Mg<sub>2</sub>Pd (space group #139); BEEF-vdW; electronic DOS in a window of about ±0.2 eV centered on the Fermi energy 0.377 states/eV per atom; average v<sub>F</sub> 8.872 10⁵ m/s
Ag<sub>2</sub>PbS<sub>2</sub>Te (space group #44); DFT-LDA; electronic DOS in a window of about ±0.2 eV centered on the Fermi energy 0.154 states/eV per atom
RhSn<sub>2</sub> (space group #225), using the PtSn<sub>2</sub> cell parameters; MS-B86bl; electronic DOS in a window of about ±0.2 eV centered on the Fermi energy 0.412 states/eV per atom; average v<sub>F</sub> 8.114 10⁵ m/s
MoAlB<sub>4</sub> (space group #191); DFT-LDA; electronic DOS in a window of about ±0.2 eV centered on the Fermi energy 0.371 states/eV per atom
Nb<sub>3</sub>Pd<sub>2</sub> (space group #139); r2SCAN meta-GGA; electronic DOS in a window of about ±0.2 eV centered on the Fermi energy 0.727 states/eV per atom
Sc2GeSe (space group R-3m); HSE06 hybrid DFT; electronic DOS in a window of about ±0.2 eV centered on the Fermi energy 0.123 states/eV per atom
Ag<sub>3</sub>SeF<sub>2</sub> (space group #71); MS-PBEl; electronic DOS in a window of about ±0.2 eV centered on the Fermi energy 0.243 states/eV per atom
CaCu<sub>2</sub>AlS<sub>4</sub> (space group #121); MS2 (remark: doubtful: the average over energy may be far from the value at the Fermi level itself, and can even change the other way); electronic DOS in a window of about ±0.2 eV centered on the Fermi energy 0.383 states/eV per atom
Mg<sub>2</sub>Cu<sub>3</sub>S<sub>4</sub>Te (space group #160); HSE06 hybrid DFT; electronic DOS in a window of about ±0.2 eV centered on the Fermi energy 0.504 states/eV per atom
In<sub>4</sub>PAsBi<sub>2</sub> (space group #111), using the In<sub>4</sub>PAsSb<sub>2</sub> cell parameters; r2SCAN meta-GGA; electronic DOS in a window of about ±0.2 eV centered on the Fermi energy 0.021 states/eV per atom
MoRu<sub>2</sub>Ni<sub>2</sub> (space group #107), [001]–[110] shear strain: +3%; DFT-LDA; electronic DOS in a window of about ±0.2 eV centered on the Fermi energy 1.200 states/eV per atom
YZrInGa (space group #216); HSE06 hybrid DFT; electronic DOS in a window of about ±0.2 eV centered on the Fermi energy 1.009 states/eV per atom; average v<sub>F</sub> 3.492 10⁵ m/s
TaVCSe<sub>2</sub> (space group #156), using the TaNbCSe<sub>2</sub> cell parameters; r2SCAN+rVV10; electronic DOS in a window of about ±0.2 eV centered on the Fermi energy 0.278 states/eV per atom
Pt<sub>5</sub>AgP (space group #123); rSCAN; electronic DOS in a window of about ±0.2 eV centered on the Fermi energy 0.689 states/eV per atom
Nb3MoRu2 (space group Cmmm), -0.75% biaxial strain in the (001) plane; SOGGA; electronic DOS in a window of about ±0.2 eV centered on the Fermi energy 0.719 states/eV per atom; strain-induced change in total energy 2.549 meV per atom; average in-plane stress (tensile positive) -2.991 GPa
CaIn<sub>4</sub>Zn<sub>2</sub> (space group #139); N12; electronic DOS in a window of about ±0.2 eV centered on the Fermi energy 0.346 states/eV per atom